Relaxed structures from a DFT study of Ta on Si's site at the C core of the 90° Shockley partial in SiC (F-43m)

They can include metastable forms and reference structures, such as a clean host or a free molecule. Learned potentials proposed many of the starting structures, and made any amorphous part.

The defect in the dipole's cell (C288Si287Ta, charge +1), relaxed in r2SCAN:
576
Lattice="15.0888 -15.1411 0.0158 16.9147 15.1411 -0.0209 0 0 12.3218" pbc="T T T"
C 8.439 -7.873 0.013
C 15.644 -5.362 0.005
C 20.926 -5.382 0.006
Si 22.698 -4.79 0.022
Si 6.598 -4.692 0.011
Si 17.431 -4.734 0.003
C 22.748 -2.902 0.026
C 27.844 -2.909 0.007
C 6.524 -2.803 0.005
C 17.532 -2.845 0.001
Si 2.877 -2.196 0.01
Si 14.03 -2.196 0.002
C 2.62 -0.309 0.03
C 14.288 -0.313 0.003
Si 0.82 0.321 0
Si 6.053 0.361 0.015
C 16.271 2.212 -0.002
Si 23.489 2.749 0.049
Si 18.069 2.843 -0.005
Si 12.821 2.9 0
C 18.149 4.734 0.002
C 23.542 4.678 0.03
C 12.865 4.766 0.006
Si 14.626 5.379 0.003
Si 19.942 5.356 0.006
C 9.34 7.243 -0.003
C 14.635 7.257 0.006
C 19.964 7.253 0.003
Si 11.103 7.852 0.02
Si 16.398 7.888 0
Si 21.751 7.889 0.007
C 11.08 9.718 0.048
C 16.363 9.775 -0.004
C 21.73 9.789 -0.004
Si 12.826 10.356 0.006
Si 18.128 10.408 -0.008
C 18.032 12.298 -0.017
Si 10.911 0.502 0.138
Si 24.517 -2.328 0.17
C 25.044 -0.492 0.611
Si 8.813 0.506 1.165
C 26.587 -0.465 1.304
C 9.408 -2.732 1.448
C 13.071 -12.937 1.543
Si 14.837 -12.293 1.548
C 14.746 -10.405 1.547
C 20.034 -10.367 1.53
Si 16.516 -9.769 1.546
C 11.139 -7.876 1.546
C 16.494 -7.884 1.545
C 21.777 -7.881 1.538
Si 18.264 -7.251 1.544
Si 12.94 -7.244 1.547
C 18.289 -5.371 1.544
C 7.548 -5.296 1.547
C 12.967 -5.348 1.547
Si 20.062 -4.759 1.546
Si 9.366 -4.658 1.508
Si 14.773 -4.726 1.546
C 20.137 -2.876 1.541
C 14.875 -2.835 1.548
Si 16.69 -2.204 1.54
Si 11.336 -2.15 1.526
C 22.132 -0.404 1.492
C 16.927 -0.318 1.527
Si 18.747 0.309 1.5
Si 30.189 0.308 1.506
C 3.266 2.228 1.532
C 13.644 2.22 1.541
C 18.947 2.198 1.53
C 8.449 2.319 1.465
Ta 26.228 2.669 1.519
Si 20.772 2.804 1.538
Si 4.988 2.904 1.515
Si 10.199 2.948 1.525
Si 15.419 2.851 1.541
C 15.492 4.738 1.543
C 20.84 4.708 1.545
C 26.253 4.737 1.545
C 10.219 4.796 1.538
Si 6.7 5.402 1.507
Si 11.988 5.382 1.545
Si 17.27 5.369 1.542
C 17.288 7.26 1.541
Si 13.746 7.873 1.547
Si 19.068 7.891 1.541
C 13.713 9.752 1.548
C 19.04 9.787 1.536
Si 15.464 10.393 1.536
Si 20.82 10.431 1.535
C 15.373 12.28 1.523
Si 17.114 12.928 1.522
C 16.894 14.821 1.516
Si 11.167 -9.78 1.551
Si 23.547 -7.294 1.55
Si 7.538 -7.224 1.56
C 23.542 -5.443 1.56
Si 25.291 -4.837 1.626
C 3.825 -2.813 1.554
Si 21.906 -2.288 1.555
Si 26.963 -2.327 1.555
Si 5.611 -2.143 1.567
C 5.338 -0.257 1.612
C 11.754 -0.299 1.589
Si 3.486 0.343 1.562
Si 13.496 0.329 1.559
Si 22.642 5.331 1.569
C 11.988 7.245 1.557
C 22.664 7.251 1.55
C 25.262 -2.987 1.717
C 24.229 2.044 1.667
Si 23.855 0.186 1.874
C 9.09 -0.277 2.892
Si 8.6 -2.103 3.021
C 29.29 -0.337 3.008
Si 27.431 0.232 2.977
Si 21.313 0.259 3.027
Si 7.58 2.948 3.014
C 7.581 4.803 3.042
C 15.725 -12.926 3.088
Si 17.476 -12.286 3.091
C 12.062 -10.418 3.09
C 17.4 -10.402 3.086
Si 13.851 -9.775 3.089
Si 19.155 -9.76 3.08
C 8.437 -7.874 3.101
C 13.827 -7.884 3.086
C 19.133 -7.888 3.082
Si 15.613 -7.253 3.085
Si 20.896 -7.276 3.081
Si 10.238 -7.225 3.086
C 15.645 -5.365 3.084
C 20.901 -5.418 3.086
C 10.255 -5.302 3.07
Si 22.666 -4.85 3.094
Si 12.081 -4.701 3.087
Si 17.43 -4.736 3.084
Si 6.65 -4.634 3.094
C 22.669 -3.023 3.091
C 27.848 -2.897 3.1
C 12.162 -2.805 3.096
C 17.528 -2.849 3.081
C 6.645 -2.669 3.091
Si 2.869 -2.198 3.088
Si 14.02 -2.19 3.091
Si 19.315 -2.228 3.079
C 2.627 -0.307 3.086
C 14.291 -0.307 3.112
C 19.528 -0.339 3.06
Si 0.831 0.322 3.069
Si 10.862 0.348 3.091
Si 16.096 0.324 3.087
C 27.309 2.148 3.133
C 11.013 2.238 3.06
C 16.278 2.212 3.079
C 21.618 2.153 3.112
C 5.825 2.352 3.067
Si 18.075 2.841 3.077
Si 29.092 2.832 3.07
Si 12.787 2.855 3.076
C 12.845 4.736 3.084
C 18.154 4.735 3.08
C 23.537 4.675 3.131
Si 9.343 5.4 3.074
Si 14.615 5.364 3.083
Si 19.948 5.359 3.085
Si 25.333 5.352 3.11
C 14.627 7.246 3.085
C 9.339 7.254 3.083
C 19.974 7.264 3.081
Si 11.107 7.848 3.102
Si 16.394 7.882 3.081
Si 21.766 7.907 3.086
C 11.09 9.703 3.13
C 16.359 9.771 3.077
C 21.761 9.829 3.075
Si 12.826 10.358 3.093
Si 18.124 10.406 3.073
C 18.027 12.296 3.063
Si 14.471 12.91 3.055
Si 6.016 0.501 3.214
Si 23.472 2.747 3.214
Si 24.348 -2.355 3.271
C 23.827 -0.517 3.734
Si 8.107 0.511 4.25
C 22.291 -0.506 4.408
C 26.728 -0.382 4.548
C 8.439 2.321 4.549
C 13.062 -12.937 4.63
Si 14.831 -12.297 4.631
C 14.743 -10.408 4.629
C 20.033 -10.363 4.63
Si 11.156 -9.775 4.633
Si 16.513 -9.772 4.627
C 11.14 -7.872 4.622
C 16.491 -7.886 4.626
C 21.779 -7.88 4.621
Si 18.261 -7.255 4.623
Si 23.547 -7.285 4.638
Si 7.537 -7.223 4.643
Si 12.939 -7.245 4.625
C 12.97 -5.352 4.622
C 18.285 -5.376 4.624
C 23.543 -5.429 4.646
C 7.547 -5.298 4.634
Si 20.058 -4.769 4.624
Si 9.363 -4.66 4.623
Si 14.774 -4.728 4.624
C 20.129 -2.895 4.622
C 3.808 -2.832 4.622
C 14.881 -2.841 4.624
C 9.401 -2.735 4.619
Si 21.898 -2.334 4.615
Si 26.958 -2.28 4.634
Si 16.692 -2.205 4.622
Si 5.576 -2.144 4.628
C 16.93 -0.319 4.623
Si 3.423 0.335 4.645
Si 13.431 0.341 4.648
Si 18.728 0.313 4.607
Si 30.167 0.308 4.573
C 3.259 2.228 4.621
C 13.632 2.222 4.621
C 18.932 2.204 4.623
Si 15.416 2.847 4.619
Si 20.748 2.82 4.634
Si 4.984 2.91 4.619
Si 10.194 2.902 4.598
C 15.489 4.736 4.622
C 20.831 4.72 4.631
C 26.278 4.719 4.626
C 10.215 4.768 4.609
Si 6.701 5.4 4.593
Si 11.982 5.371 4.626
Si 17.269 5.366 4.621
C 11.986 7.238 4.638
C 17.287 7.256 4.621
C 22.661 7.259 4.632
Si 13.746 7.867 4.627
Si 19.066 7.887 4.621
C 13.715 9.744 4.627
C 19.036 9.78 4.613
Si 15.463 10.395 4.615
Si 20.814 10.422 4.614
C 15.371 12.287 4.601
Si 17.114 12.93 4.601
C 16.895 14.824 4.582
Si 25.299 -4.829 4.685
C 25.275 -2.975 4.741
Si 11.293 -2.152 4.651
C 5.165 -0.283 4.681
C 11.571 -0.269 4.695
C 24.549 2.14 4.744
Si 26.323 2.824 4.674
Si 22.636 5.344 4.655
Si 24.979 0.253 4.953
C 7.826 -0.284 5.96
Si 8.319 -2.136 6.093
C 19.626 -0.338 6.104
C 29.361 -0.338 6.122
Si 21.501 0.257 6.052
Si 27.568 0.26 6.081
C 21.681 2.158 6.142
C 5.877 2.256 6.143
Si 7.59 2.934 6.101
C 7.58 4.79 6.128
Si 9.345 5.387 6.148
C 18.031 12.299 6.145
Si 14.472 12.906 6.142
C 15.72 -12.927 6.171
Si 17.469 -12.284 6.172
C 12.057 -10.414 6.17
C 17.4 -10.397 6.168
Si 13.844 -9.776 6.17
Si 19.153 -9.742 6.162
C 8.44 -7.878 6.179
C 13.825 -7.883 6.167
C 19.138 -7.869 6.163
Si 15.611 -7.253 6.167
Si 20.908 -7.255 6.162
Si 10.241 -7.236 6.165
C 15.644 -5.363 6.166
C 20.926 -5.381 6.167
C 10.27 -5.328 6.15
Si 22.698 -4.789 6.184
Si 6.598 -4.691 6.173
Si 12.089 -4.713 6.162
Si 17.431 -4.734 6.164
C 22.75 -2.901 6.186
C 27.845 -2.916 6.168
C 6.524 -2.803 6.166
C 12.192 -2.823 6.161
C 17.534 -2.845 6.163
Si 2.876 -2.196 6.171
Si 14.03 -2.196 6.164
Si 19.331 -2.223 6.155
C 2.619 -0.309 6.192
C 14.288 -0.313 6.165
Si 0.818 0.321 6.164
Si 16.084 0.323 6.154
Si 6.053 0.361 6.176
C 16.269 2.212 6.162
C 27.271 2.159 6.17
C 11.069 2.347 6.153
Si 18.067 2.844 6.16
Si 23.531 2.759 6.235
Si 29.053 2.833 6.155
Si 12.821 2.9 6.161
C 18.148 4.735 6.164
C 23.545 4.684 6.192
C 12.865 4.766 6.167
Si 25.345 5.341 6.173
Si 14.626 5.379 6.164
Si 19.942 5.358 6.169
C 9.34 7.242 6.158
C 14.634 7.257 6.167
C 19.963 7.254 6.164
Si 11.103 7.851 6.181
Si 16.398 7.888 6.161
Si 21.751 7.89 6.169
C 11.081 9.716 6.209
C 16.362 9.776 6.157
C 21.729 9.79 6.157
Si 12.827 10.353 6.166
Si 18.127 10.409 6.153
Si 24.518 -2.327 6.333
Si 10.911 0.502 6.299
C 25.053 -0.499 6.766
Si 8.813 0.506 7.326
C 26.589 -0.494 7.473
C 9.408 -2.732 7.609
C 8.449 2.319 7.626
C 13.059 -12.936 7.703
Si 14.825 -12.295 7.708
C 14.742 -10.406 7.708
C 20.035 -10.367 7.69
Si 11.134 -9.8 7.712
Si 16.512 -9.77 7.707
C 11.13 -7.886 7.707
C 16.493 -7.884 7.706
C 21.777 -7.882 7.699
Si 12.932 -7.251 7.708
Si 18.264 -7.25 7.705
Si 23.547 -7.294 7.711
Si 7.541 -7.225 7.721
C 12.965 -5.352 7.708
C 18.291 -5.369 7.705
C 23.542 -5.445 7.72
C 7.548 -5.295 7.708
Si 20.065 -4.755 7.707
Si 9.366 -4.658 7.669
Si 14.771 -4.728 7.707
C 20.146 -2.869 7.702
C 3.825 -2.813 7.715
C 14.876 -2.836 7.709
Si 21.919 -2.275 7.716
Si 26.964 -2.332 7.714
Si 16.692 -2.204 7.701
Si 5.611 -2.143 7.728
Si 11.336 -2.15 7.687
C 22.166 -0.382 7.652
C 16.93 -0.317 7.688
Si 3.487 0.343 7.723
Si 13.495 0.33 7.72
Si 18.753 0.311 7.661
Si 30.179 0.31 7.669
C 3.269 2.228 7.692
C 13.642 2.221 7.703
C 18.954 2.2 7.692
Si 26.264 2.731 7.71
Si 20.785 2.806 7.697
Si 4.989 2.904 7.676
Si 10.199 2.947 7.686
Si 15.417 2.851 7.703
C 15.491 4.739 7.704
C 20.842 4.711 7.706
C 26.243 4.668 7.7
C 10.219 4.796 7.699
Si 22.646 5.333 7.73
Si 6.7 5.402 7.668
Si 11.988 5.381 7.706
Si 17.269 5.37 7.703
C 11.988 7.245 7.718
C 17.288 7.261 7.702
C 22.665 7.254 7.711
Si 13.746 7.872 7.708
Si 19.067 7.893 7.702
C 13.713 9.75 7.709
C 19.04 9.788 7.696
Si 15.462 10.394 7.697
Si 20.819 10.432 7.696
C 15.371 12.281 7.683
Si 17.111 12.929 7.683
C 16.89 14.822 7.677
Si 25.29 -4.84 7.787
C 5.339 -0.257 7.773
C 11.753 -0.299 7.75
C 24.381 2.108 7.821
C 25.261 -2.994 7.877
Si 23.913 0.23 8.03
C 9.09 -0.277 9.053
Si 27.404 0.258 9.115
C 15.729 -12.927 9.242
Si 17.477 -12.285 9.249
C 12.055 -10.423 9.248
C 17.401 -10.402 9.246
Si 13.842 -9.78 9.246
Si 19.155 -9.76 9.241
C 13.825 -7.887 9.246
C 19.134 -7.888 9.243
Si 15.611 -7.255 9.245
Si 20.897 -7.274 9.241
Si 10.237 -7.227 9.244
C 15.645 -5.366 9.245
C 20.903 -5.416 9.246
C 10.256 -5.302 9.231
Si 12.08 -4.702 9.247
Si 17.431 -4.735 9.244
C 17.531 -2.847 9.242
Si 2.869 -2.198 9.248
Si 19.32 -2.225 9.239
Si 8.6 -2.103 9.181
C 2.628 -0.308 9.245
C 19.54 -0.335 9.218
C 29.28 -0.335 9.169
Si 0.832 0.322 9.227
Si 16.097 0.324 9.247
Si 21.332 0.267 9.181
C 11.013 2.238 9.221
C 16.278 2.213 9.239
C 27.25 2.161 9.21
C 5.825 2.352 9.228
Si 18.076 2.842 9.234
Si 29.046 2.821 9.215
Si 7.58 2.948 9.175
Si 12.786 2.856 9.238
C 12.844 4.737 9.245
C 18.154 4.736 9.24
C 7.581 4.802 9.203
Si 25.348 5.336 9.243
Si 9.343 5.4 9.235
Si 14.615 5.364 9.244
Si 19.949 5.361 9.244
C 14.627 7.246 9.247
C 9.338 7.253 9.244
C 19.974 7.265 9.241
Si 16.394 7.882 9.242
Si 21.766 7.908 9.246
C 16.359 9.771 9.237
C 21.761 9.83 9.236
Si 18.124 10.406 9.234
C 18.027 12.295 9.223
Si 14.467 12.914 9.215
C 8.441 -7.881 9.257
Si 22.668 -4.848 9.253
Si 6.65 -4.634 9.253
C 22.673 -3.02 9.251
C 27.849 -2.904 9.26
C 12.162 -2.805 9.257
C 6.645 -2.669 9.252
Si 14.02 -2.19 9.251
C 14.291 -0.307 9.273
Si 10.862 0.348 9.252
C 21.653 2.157 9.26
Si 23.522 2.762 9.344
C 23.543 4.684 9.291
Si 11.106 7.847 9.263
C 11.09 9.701 9.291
Si 12.826 10.355 9.254
Si 24.352 -2.351 9.428
Si 6.017 0.501 9.375
C 23.837 -0.513 9.894
Si 8.107 0.511 10.411
C 22.297 -0.503 10.567
C 26.726 -0.39 10.697
Si 30.171 0.307 10.721
C 8.439 2.321 10.71
C 16.898 14.823 10.741
C 13.073 -12.938 10.765
Si 14.836 -12.297 10.778
C 14.744 -10.408 10.786
C 20.033 -10.363 10.79
Si 11.158 -9.775 10.786
Si 16.514 -9.771 10.786
C 11.141 -7.873 10.784
C 16.492 -7.886 10.786
C 21.779 -7.88 10.782
Si 18.262 -7.254 10.783
Si 23.547 -7.285 10.799
Si 7.538 -7.224 10.793
Si 12.939 -7.245 10.785
C 12.971 -5.352 10.782
C 18.286 -5.375 10.785
C 23.543 -5.429 10.806
C 7.547 -5.299 10.793
Si 20.059 -4.768 10.784
Si 25.298 -4.83 10.845
Si 9.363 -4.66 10.783
Si 14.775 -4.728 10.784
C 20.131 -2.893 10.783
C 3.808 -2.832 10.783
C 14.882 -2.841 10.785
C 9.401 -2.735 10.78
Si 21.901 -2.332 10.773
Si 26.956 -2.283 10.787
Si 11.293 -2.152 10.811
Si 16.693 -2.204 10.782
Si 5.576 -2.144 10.788
C 5.165 -0.283 10.842
C 16.931 -0.319 10.782
Si 3.423 0.335 10.805
Si 13.431 0.341 10.808
Si 18.73 0.314 10.763
C 3.26 2.229 10.78
C 13.632 2.222 10.782
C 18.936 2.204 10.777
Si 15.416 2.848 10.778
Si 20.754 2.82 10.777
Si 26.342 2.816 10.757
Si 4.984 2.91 10.78
Si 10.194 2.902 10.759
C 15.489 4.736 10.783
C 20.833 4.72 10.789
C 26.282 4.714 10.781
C 10.215 4.768 10.77
Si 22.637 5.344 10.807
Si 6.701 5.4 10.754
Si 11.982 5.371 10.788
Si 17.269 5.366 10.781
C 11.986 7.238 10.8
C 17.287 7.256 10.781
C 22.661 7.26 10.792
Si 13.746 7.868 10.789
Si 19.066 7.887 10.781
C 13.715 9.745 10.789
C 19.036 9.78 10.774
Si 15.463 10.394 10.776
Si 20.814 10.422 10.774
C 15.372 12.285 10.76
Si 17.115 12.929 10.76
C 25.274 -2.975 10.901
C 11.571 -0.269 10.856
C 24.563 2.14 10.916
Si 24.982 0.249 11.113
C 7.826 -0.284 12.121
Si 21.49 0.249 12.208
Si 27.598 0.227 12.207
C 27.362 2.124 12.226
C 15.72 -12.927 12.327
Si 17.47 -12.284 12.331
C 12.067 -10.413 12.328
C 17.4 -10.397 12.328
Si 13.853 -9.771 12.328
Si 19.153 -9.742 12.323
C 13.828 -7.88 12.327
C 19.139 -7.869 12.324
Si 15.614 -7.251 12.327
Si 20.908 -7.255 12.323
Si 10.243 -7.234 12.323
C 10.271 -5.327 12.311
Si 12.09 -4.712 12.322
C 12.192 -2.823 12.322
Si 19.328 -2.225 12.314
Si 8.319 -2.137 12.253
C 19.62 -0.34 12.263
C 29.379 -0.346 12.28
Si 16.085 0.323 12.313
C 21.659 2.152 12.294
C 5.876 2.256 12.304
C 11.07 2.347 12.314
Si 29.109 2.835 12.291
Si 7.59 2.935 12.262
C 7.58 4.79 12.289
Si 9.345 5.387 12.309
Si 25.336 5.354 12.307
Si 14.479 12.899 12.301
